Computed values

I4/mmm Gd2BiO2(001) on F-43m CdSe(100); r2SCAN+rVV10 with HSE06 band edges (remark: this method failed a lab check: a barrier's change between two metals on one substrate; 4f levels left out); electron barrier: -0.426 eV; hole barrier: 1.82 eV
Sb2Te(0001)/AuSn(0001) junction; r2SCAN+rVV10; shortest distance across: 2.86 Å; contact potential: -0.342 eV
Nb5Te4(100)/ceria(110) junction; r2SCAN+rVV10; shortest distance across: 1.92 Å; interface dipole: 0.820 eV
tungsten mononitride (10-10)/manganese dioxide (100) junction; r2SCAN+rVV10; shortest distance across: 1.93 Å; interface dipole: -1.92 eV
barium ditelluride (112)/rhombohedral indium monoselenide (0001) junction; r2SCAN+rVV10; work of separation: 0.312 J/m²; shortest distance across: 3.19 Å; interface dipole: -0.331 eV
amorphous Al0.9Mg0.1O1.05N0.26/gallium nitride; dielectric-dependent PBE0 (remark: a learned potential made the glass); theoretical insulator gap: 5.93 eV
6H silicon carbide (0001)B covered by rubidium manganese fluoride (111); r2SCAN+rVV10 with HSE06 band edges; valence offset (film less substrate): -0.466 eV; conduction offset (film less substrate): 2.11 eV
nickel monoaluminide (110)/sodium bifluoride (01-12) junction; r2SCAN+rVV10 (remark: this method failed a lab check: work of separation); work of separation: 0.403 J/m²